crystal & case & theory & remark & result \\
\hline
one adsorbed Cu atom at a close-packed step edge of Cu(100) & - & RPBE & the same calculation in r2SCAN+rVV10 missed its lab check on barriers & hopping barrier on the upper terrace 0.503 eV; hopping barrier along the step's foot 0.313 eV; barrier for descending the step by a hop, from its upper edge 0.684 eV; Ehrlich-Schwoebel barrier by a hop (descent saddle less terrace saddle) 0.222 eV; barrier for descending the step by exchange, from its upper edge 0.552 eV; Ehrlich-Schwoebel barrier by exchange (descent saddle less terrace saddle) 0.090 eV \\
bare W(110) & surface W atom (bonded to 10 W, and to S of the adsorbate; level with the adsorbate-free surface's top heavy atom; one of 3 alike) beside reacted H2S (split into S (on W) and 2 × H (on W)), coverage 0.88 per nm² & PBEsol ΔSCF on r2SCAN+rVV10 geometries & its lab check passed, but had no case like this; other products may be lower & core-level W 4f7/2 binding energy (from the Fermi level, calibrated to one measured line) 31.27 eV; core-level W 4f7/2 binding-energy shift (relative to the substrate's own line) -0.12 eV \\